DFT results

r2SCAN, from the optical spectrum gives cubic PtRuZr₂ [No. 225] a plasma frequency ωp of the free electrons of 5.96 eV.

r2SCAN, from the optical spectrum predicts that C15 CaAl2 [Fd-3m] has a plasma frequency ωp of the free electrons of 6.01 eV.

r2SCAN, from the optical spectrum predicts that rhombohedral Pt₉Pd₆P₂ [No. 148] has a plasma frequency ωp of the free electrons of 2.56 eV.

r2SCAN+rVV10, from the optical spectrum predicts that SnLu₂C MAX phase (wavelength: 633, thickness: 10) has a plasma frequency ωp of the free electrons of 4.71 eV.

r2SCAN, from the optical spectrum gives hexagonal Ni₃GeSb [No. 187] a plasma frequency ωp of the free electrons of 4.81 eV.

PBEsol, from the optical spectrum predicts that ZrSiSe [P4/nmm] (wavelength: 633, thickness: 10) has a plasma frequency ωp of the free electrons of 2.47 eV.

r2SCAN, from the optical spectrum predicts that orthorhombic VTaP [No. 62] has a plasma frequency ωp of the free electrons of 4.35 eV.

r2SCAN, from the optical spectrum predicts that TiNb8C8 [P-31m] has a plasma frequency ωp of the free electrons of 2.99 eV.

r2SCAN, from the optical spectrum gives hexagonal SnHgSr [No. 186] a plasma frequency ωp of the free electrons of 1.50 eV.

r2SCAN+rVV10, from the optical spectrum gives InSc₂C MAX phase a plasma frequency ωp of the free electrons of 4.12 eV.

r2SCAN+rVV10, from the optical spectrum gives cubic SnGaAu [No. 198] a plasma frequency ωp of the free electrons of 6.56 eV.

r2SCAN, from the optical spectrum predicts that tetragonal Cd₃MgSr [No. 119] has a plasma frequency ωp of the free electrons of 6.21 eV.

r2SCAN, from the optical spectrum gives tetragonal NiS₂ [No. 115] a plasma frequency ωp of the free electrons of 5.14 eV.

PBEsol, from the optical spectrum gives Au2Ga2Te [I4/mmm] (wavelength: 633, thickness: 10) a plasma frequency ωp of the free electrons of 7.06 eV.

r2SCAN, from the optical spectrum gives tetragonal Ag₂Cs₅Cl₄ [No. 123] a plasma frequency ωp of the free electrons of 2.64 eV.

PBEsol, from the optical spectrum predicts that SrTlPb2 [P4/mmm] (wavelength: 532, thickness: 10) has a plasma frequency ωp of the free electrons of 6.35 eV.

r2SCAN+rVV10, from the optical spectrum predicts that CsCl-type HgLi has a plasma frequency ωp of the free electrons of 8.53 eV.

PBEsol, from the optical spectrum predicts that SrPd2Ga2 [I4/mmm] (wavelength: 633, thickness: 10) has a plasma frequency ωp of the free electrons of 5.53 eV.

r2SCAN+rVV10, from the optical spectrum predicts that rhombohedral ScBiSe₂ [No. 166] (wavelength: 633, thickness: 10) has a plasma frequency ωp of the free electrons of 4.09 eV.

r2SCAN, from the optical spectrum gives PdGaAl [Pnma] a plasma frequency ωp of the free electrons of 8.25 eV.

r2SCAN+rVV10, from the optical spectrum predicts that tetragonal ZrAsTe [No. 129] has a plasma frequency ωp of the free electrons of 4.36 eV.

r2SCAN, from the optical spectrum gives tetragonal In₄PtPd [No. 123] a plasma frequency ωp of the free electrons of 7.88 eV.

r2SCAN, from the optical spectrum predicts that LiMg [Fd-3m] has a plasma frequency ωp of the free electrons of 5.76 eV.

r2SCAN, from the optical spectrum gives tetragonal Sn₄IrLi [No. 140] a plasma frequency ωp of the free electrons of 2.86 eV.